Calculated properties

When Ra2 S4 U1 (Pbam) is calculated with r2SCAN+rVV10 shifted to the HSE06 gap, the refractive index at long wavelengths is 2.17, the electronic permittivity is 4.72, the refractive index at 589 nm is 2.26, the birefringence at long wavelengths is 0.076, the birefringence at 589 nm is 0.126 and the onset of direct absorption at 1 per μm is 2.69 eV.

When Y$_{2}$GeRuO$_{8}$ (C2) is calculated with r2SCAN shifted to the HSE06 gap, the refractive index at long wavelengths is 2.29, the electronic permittivity is 5.27, the refractive index at 589 nm is 2.63, the birefringence at long wavelengths is 0.178, the birefringence at 589 nm is 0.477 and the onset of direct absorption at 1 per μm is 1.99 eV.

When Cs$_{2}$KPaS$_{4}$ (P2/m) is calculated with r2SCAN+rVV10 shifted to the HSE06 gap, the refractive index at long wavelengths is 2.09, the electronic permittivity is 4.37, the refractive index at 589 nm is 2.20, the birefringence at long wavelengths is 0.182, the birefringence at 589 nm is 0.225 and the Abbe number is 12.

We ran r2SCAN+rVV10 shifted to the HSE06 gap on C$_{26}$H$_{26}$Br$_{2}$N$_{4}$O$_{2}$ (P$\bar{1}$) and found that its refractive index at long wavelengths is 1.90, its electronic permittivity is 3.62, its refractive index at 589 nm is 1.80, its birefringence at long wavelengths is 0.677, its birefringence at 589 nm is 0.779 and its onset of direct absorption at 1 per μm is 1.86 eV.

We ran r2SCAN shifted to the HSE06 gap on Cs$_{2}$RbNdF$_{6}$ (P2$_{1}$/c) and found that its refractive index at long wavelengths is 1.47, its electronic permittivity is 2.15, its refractive index at 589 nm is 1.47, its birefringence at long wavelengths is 0.003, its birefringence at 589 nm is 0.003 and its Abbe number is 83.

When Rb$_{2}$NaReO$_{4}$ (I$\bar{4}$) is calculated with r2SCAN shifted to the HSE06 gap, the refractive index at long wavelengths is 1.85, the electronic permittivity is 3.41, the refractive index at 589 nm is 1.90, the birefringence at long wavelengths is 0.081, the birefringence at 589 nm is 0.080 and the Abbe number is 17.

When CaWN$_{3}$ (C2/m) is calculated with r2SCAN shifted to the HSE06 gap, the refractive index at long wavelengths is 2.78, the electronic permittivity is 7.71, the refractive index at 589 nm is 3.13, the birefringence at long wavelengths is 0.676, the birefringence at 589 nm is 1.560 and the onset of direct absorption at 1 per μm is 1.54 eV.

We ran r2SCAN+U shifted to the HSE06 gap on AuCr$_{3}$O$_{8}$ (C2/m) and found that its refractive index at long wavelengths is 2.41, its electronic permittivity is 5.80, its refractive index at 589 nm is 2.82, its birefringence at long wavelengths is 0.389, its birefringence at 589 nm is 0.753 and its onset of direct absorption at 1 per μm is 2.28 eV.